Relaxed structures from a DFT study of Be on Ga's site next to P on N's site in GaN (P63mc)

They can include metastable forms, forms that only their symmetry keeps from distorting, and reference structures, such as a clean host or a free molecule. Many lattices were held, and may come from another functional. Learned potentials proposed many of the starting structures, and made any amorphous part.

A supercell with the defect (1 Be, 77 Ga, 77 N and 1 P atoms, net moment 1 μB), relaxed in HSE06:
156
Lattice="11.1438 -2.7574 5.1846 -1.592 -8.2721 10.3692 6.3679 -5.5148 -10.3692" pbc="T T T"
N 7.97 -6.441 -8.421
Ga 6.375 -7.352 -7.791
N 6.385 -7.359 -5.846
N 9.554 -7.351 -5.821
N 12.725 -7.364 -5.826
N 4.779 -4.58 -5.846
Ga 4.804 -6.419 -5.253
Ga 6.363 -9.18 -5.167
Ga 9.553 -9.189 -5.184
Ga 7.961 -6.44 -5.175
Ga 11.142 -6.431 -5.186
N 4.822 -6.412 -3.33
N 6.357 -9.172 -3.208
N 9.547 -9.19 -3.232
N 12.728 -9.195 -3.237
N 15.918 -9.191 -3.233
N 7.955 -6.437 -3.218
N 11.14 -6.432 -3.233
N 3.2 -3.701 -3.209
N 6.364 -3.685 -3.214
Ga 4.775 -10.116 -2.589
Ga 7.951 -10.104 -2.589
Ga 11.132 -10.118 -2.607
Ga 14.323 -10.113 -2.608
Ga 9.548 -7.353 -2.593
Ga 12.731 -7.353 -2.602
Ga 15.921 -7.347 -2.606
Ga 7.964 -4.597 -2.588
Ga 6.345 -7.327 -2.549
Ga 4.79 -4.636 -2.547
N 11.128 -10.118 -0.656
N 14.327 -10.112 -0.651
N 12.736 -7.343 -0.651
N 6.398 -12.901 -0.644
N 4.816 -10.186 -0.636
N 7.942 -10.093 -0.633
N 9.552 -7.354 -0.639
P 3.317 -7.281 -0.614
N 6.307 -7.275 -0.584
N 4.817 -4.696 -0.583
N 7.975 -4.589 -0.635
N 11.146 -4.595 -0.637
N 3.206 -1.877 -0.633
Ga 14.328 -11.973 -0.053
Ga 12.713 -9.183 -0.053
Ga 4.813 -12.004 0.001
Ga 11.142 -11.95 -0.005
Ga 7.959 -11.94 -0.001
Ga 9.543 -9.192 -0.003
Ga 6.342 -9.146 0.006
Ga 7.968 -6.426 0.003
Ga 11.144 -6.432 -0.001
Ga 14.335 -6.447 0.016
Ga 3.217 -3.731 0.008
Ga 6.38 -3.676 0.002
Ga 1.617 -0.947 -0.006
Ga 3.22 -9.403 0.096
Be 5.147 -6.226 0.159
N 14.332 -11.982 1.893
N 12.712 -9.177 1.892
N 4.816 -6.414 1.855
N 9.555 -14.704 1.955
N 4.789 -11.964 1.954
N 7.964 -11.95 1.956
N 11.151 -11.946 1.955
N 3.189 -9.241 2.02
N 6.365 -9.196 1.961
N 9.552 -9.192 1.953
N 1.556 -6.41 2.021
N 7.968 -6.433 1.957
N 11.145 -6.433 1.953
N 3.182 -3.682 1.963
N 6.374 -3.672 1.956
N 9.555 -3.675 1.955
Ga 14.355 -10.098 2.329
Ga 3.211 -7.341 2.526
Ga 6.378 -12.88 2.598
Ga 9.557 -12.866 2.593
Ga 12.745 -12.866 2.584
Ga 4.797 -10.135 2.623
Ga 7.959 -10.111 2.587
Ga 11.15 -10.106 2.585
Ga 6.361 -7.351 2.573
Ga 9.554 -7.354 2.591
Ga 12.735 -7.356 2.593
Ga 1.584 -4.571 2.626
Ga 4.777 -4.607 2.573
Ga 7.962 -4.595 2.591
Ga 11.144 -4.596 2.593
Ga 3.19 -1.843 2.592
Ga 6.369 -1.838 2.589
N 14.328 -15.628 4.548
N 9.561 -12.862 4.549
N 12.729 -12.897 4.545
N 7.947 -10.115 4.542
N 11.114 -10.101 4.548
N 3.187 -7.353 4.507
N 6.36 -7.356 4.535
N 9.543 -7.35 4.547
N 12.697 -7.288 4.547
N 4.769 -4.603 4.535
N 7.956 -4.596 4.546
N 11.136 -4.572 4.545
N 6.37 -12.874 4.553
N 1.586 -10.122 4.571
N 4.779 -10.122 4.567
N 1.586 -4.585 4.57
Ga 12.722 -14.736 5.182
Ga 4.776 -11.958 5.201
Ga 7.961 -11.951 5.185
Ga 11.154 -11.943 5.194
Ga 3.183 -9.187 5.173
Ga 6.362 -9.192 5.184
Ga 9.517 -9.188 5.186
Ga 1.6 -6.435 5.173
Ga 4.767 -6.44 5.169
Ga 7.947 -6.435 5.176
Ga 11.117 -6.392 5.184
Ga 6.357 -3.687 5.176
Ga 9.544 -3.673 5.183
Ga 12.576 -9.061 5.281
N 12.731 -14.71 7.133
N 7.962 -11.948 7.14
N 11.149 -11.949 7.148
N 3.182 -9.192 7.134
N 6.365 -9.196 7.137
N 9.546 -9.196 7.14
N 1.594 -6.431 7.134
N 4.769 -6.439 7.125
N 7.955 -6.44 7.133
N 11.138 -6.429 7.135
Ga 9.551 -12.869 7.778
Ga 12.723 -12.884 7.811
Ga 1.603 -10.129 7.782
Ga 4.771 -10.115 7.773
Ga 7.954 -10.111 7.779
Ga 11.128 -10.118 7.809
Ga 0.01 -7.361 7.773
Ga 3.18 -7.356 7.775
Ga 6.357 -7.358 7.761
Ga 9.554 -7.355 7.768
N 4.776 -10.113 9.729
N 7.962 -10.107 9.733
N 3.182 -7.353 9.732
N 6.356 -7.361 9.713
N 9.565 -7.359 9.719
N 11.141 -10.12 9.753
Ga 11.144 -11.957 10.385
Ga 7.967 -11.944 10.372
Ga 3.184 -9.195 10.369
Ga 6.367 -9.194 10.367
Ga 9.554 -9.192 10.376
N 11.152 -11.962 12.335
N 6.37 -9.192 12.322
N 9.557 -9.197 12.327
Ga 7.963 -10.111 12.961
